DFT results

Ni3Pt (space group #166)
functional: HSE06
average DOS within approximately ±0.4 eV of the Fermi level: 0.454 states/eV per atom
DOS spin polarization near EF: -63.39 %
largest single-site spin moment (m_max): 1.236 μ_B

AlPdZr (space group #194)
functional: EAM (force field)
remark: without LO-TO splitting
highest-frequency Γ mode without LO–TO splitting: 245 1/cm

ClSSc (space group #187)
functional: HSE06+D3
D_calc: 2.357 g/cm3
average distance from each atom to its closest neighbor: 2.480 angstrom
a: 4.285 angstrom
lattice parameter c: 4.983 angstrom
mean Sc-site bond distance (CN = 4): 2.478 angstrom

CoGeRe (space group #194)
functional: PBEsol
remark: without LO-TO splitting
highest-frequency Γ mode without LO–TO splitting: 289 1/cm

ZrMo5 (space group Cmmm)
functional: PBEsol
compression modulus: 237 GPa

NaCN (space group Pnma)
functional: evGW0@r2SCAN
calculated electronic band gap: 10.94 eV

AlFe3V2 (space group #123)
functional: PBEsol+SOC
average DOS within approximately ±0.4 eV of the Fermi level: 0.888 states/eV per atom
largest single-site spin moment (m_max): 0.853 μ_B
maximum magnitude of the site-projected orbital moment: 0.009 μ_B

BCa3N3 (space group #123)
functional: LDA
ΔHf: -1.37 eV per atom

AlCu2Sc3 (space group #123)
functional: PBEsol
average DOS within approximately ±0.2 eV of the Fermi level: 0.656 states/eV per atom
GH: 46.18 GPa
E_VRH: 118.6 GPa
elastic stiffness coefficient c11: 130.0 GPa
elastic stiffness coefficient c12: 67.76 GPa
elastic stiffness coefficient c13: 75.92 GPa

Sc3Ga4Si2 (space group P-62m)
functional: r2SCAN
average volume per atom: 17.3 Å^3/atom

Si (space group Ia-3), +0.5% biaxial strain in the (111) plane
functional: LDA
strain energy per atom: 0.496 meV/atom
average of the two in-plane principal stresses (tension taken as positive): 0.943 GPa

A-type Gd2O3, +3.38% shear strain between [1-100] and [0001]
functional: DD-r2SCANH
remark: doubtful: the k-points may have missed a band edge, or a crossing of bands
calculated electronic band gap: 6.03 eV
measured: unstrained Gd2O3 (bixbyite, Ia-3): band gap 5.3 eV

AgCu (space group #38)
functional: PBEsol
remark: without LO-TO splitting
highest-frequency Γ mode without LO–TO splitting: 259 1/cm

ordered Sr2SeBr0.5Cl1.5 (space group #8), on the lattice of Sr4Te2BrCl3
functional: WC
calculated minimum vertical band gap: 3.055 eV

Ga3AlPN3 (space group Pm), -1.6% uniaxial strain along [100]
functional: HSE06
calculated electronic band gap: 0.83 eV

AlCo7 (space group #225)
functional: OFR2
average volume per atom: 10.7 Å^3/atom

C4NbTa2V (space group #123)
functional: PBEsol
elastic stiffness coefficient c33: 735.2 GPa
elastic stiffness coefficient c44: 177.7 GPa
ν_VRH: 0.223
speed of sound (longitudinal, polycrystalline): 7.567 km s⁻¹
transverse wave speed cT in a polycrystalline solid: 4.520 km s⁻¹
ΘD (elastic): 679.9 K

ordered ZnS0.4Se0.2Te0.4 (space group #12)
functional: r2SCAN
D_calc: 5.981 g/cm3
average distance from each atom to its closest neighbor: 2.514 angstrom
a: 12.94 angstrom
unit-cell edge length b: 3.829 angstrom
lattice parameter c: 9.497 angstrom
conventional unit cell angle β: 121.1 °

Mn2PtW (space group #123)
functional: PBEsol+SOC
average DOS within approximately ±0.2 eV of the Fermi level: 0.801 states/eV per atom
largest single-site spin moment (m_max): 1.147 μ_B
maximum magnitude of the site-projected orbital moment: 0.018 μ_B

MoS6SnW (space group #8)
functional: optB88-vdW
average volume per atom: 20.1 Å^3/atom

PtTa2 (space group #140)
functional: PBEsol
ΔHf: -0.43 eV per atom

AuI2Tl (space group #12), +1% uniaxial strain along [001], other dimensions held
functional: HSE06
calculated electronic band gap: 2.45 eV

AlB2N3 (space group Cm), -2% uniaxial strain along [100]
functional: r2SCAN+rVV10
calculated electronic band gap: 3.24 eV

Ag2S (space group Cmcm)
functional: GW (G0W0@r2SCAN)
calculated minimum vertical band gap: 1.921 eV
measured: Ag2S (P21/c): band gap 1.1 eV